{"compound": "Al2HfNd", "space_group": "Cmcm", "method": "r²SCAN", "remark": "4f moments left out; the magnetic order is undecided", "largest site-resolved magnetic moment [μB]": 0.40, "spontaneous magnetization [T]": 0.00, "absolute DOS spin polarization at EF [%]": 0.00, "energy gain of the FM state over the most stable alternative spin configuration [meV per magnetic atom]": -3}